DFT results

ZrAl2Ge (space group I4/mmm, #139) | DFT (PBEsol) | elastic constant C13 46.84 GPa | elastic constant C33 205.3 GPa | elastic constant C44 62.66 GPa | Poisson's ratio (Hill average) 0.233 | longitudinal speed of sound in a polycrystal 6.314 km/s | transverse speed of sound in a polycrystal 3.727 km/s
MgSb2 (space group Pna21) | r²SCAN+D3(BJ)-ATM | mean electronic relative permittivity 9.004 | long-wavelength refractive index (mean over directions) 3.001